DFT results

1. zinc tin trioxide (ZnSnO3) (P2/c): PW91+U calculated energy of the lowest unoccupied state relative to the highest occupied state 0.000 eV
2. stishovite (SiO2) (P42/mnm), (110) surface, 11.9 Å film: PET-OMat-S+D3(BJ) (machine-learned potential) γ_surf 1.54 J/m2; vs measured: SiO2 (amorphous): mean surface energy 0.259 J/m² (296 K, surface enthalpy, dried precipitated silica gel, heat of solution calorimetry)
3. AsPTe3 (C2/m), 2D slab, thickness of 3 layers: PBE+D3(BJ) (remark: doubtful) energy of cleavage 0.64 J/m2
4. CoNiSi4 (P4/nmm), (100) surface, 3.8 Å film: GGA-PBEsol workfunction 4.73 eV
5. Ga2PAs (P3m1), (11-20) facet, thickness t = 3.9 Å: LDA valence band maximum below the vacuum level 5.72 eV
6. Sn2SeTe (R-3m), (11-20) facet, thickness t = 4.3 Å: GGA-PBE (remark: doubtful: it includes the strain energy of another functional's geometry) γ_surf 0.13 J/m2
7. Ba2TiTaO6 (Cmmm), N substituting for O (next to 2 Ti), 1 in 18: GGA-PBE electronic DOS in a window of about ±0.4 eV centered on the Fermi energy 0.181 states/eV per atom
8. HfSeS (P3m1), Ga on the Hf site (Ga(Hf)) (site 1 of 2), substitution level 1/8: r2SCAN+D3(BJ) calculated largest gap near E_F 0.263 eV, calculated energy of the lowest unoccupied state relative to the highest occupied state 0.000 eV
9. InAlS3 (R3c): LDA electron band mass 0.12 m₀
10. W2SeTe3 (C2/m): rev-vdW-DF2 volume per atom 24.3 Å³ per atom
11. Al5GaN6 (P31m), neutral Ga on the Al site (Ga(Al)) (site 1 of 2), vs. pure elements, 36 atoms/cell: r²SCAN (remark: doubtful: it includes the strain energy of another functional's geometry) energy of formation 2.03 eV
12. bcc Fe (Im-3m), (111) surface, 5.7 Å film: GGA-PBEsol electronic DOS in a window of about ±0.2 eV centered on the Fermi energy 1.140 states/eV per atom, spin polarization ratio near the Fermi energy -62.00 %, highest spin magnetic moment among all atomic sites 3.080 Bohr magnetons
13. CoAgAl4 (R-3m), (11-20) facet, thickness t = 6.2 Å: r²SCAN (remark: doubtful: it includes the strain energy of another functional's geometry) γ_surf 1.37 J/m2
14. BaScGeH (P-6m2), La on the Ba site (La(Ba)), substitution level 1/8: r²SCAN lattice parameter a 4.706 Å, unit-cell parameter c 4.682 Å, average distance from the dopant site to its 3 nearest neighbors 2.549 Å, relative change in volume per atom -2.151 %
15. paraguanajuatite (dibismuth triselenide), 2D slab, thickness of 3 layers: HSE06@PBE conduction band minimum below the vacuum level 4.99 eV
16. TaMo3Se8, neutral Se vacancy (V(Se)) (site 4 of 4) in a sheet, 36 atoms per supercell: r²SCAN electronic DOS in a window of about ±0.4 eV centered on the Fermi energy 0.358 states/eV per atom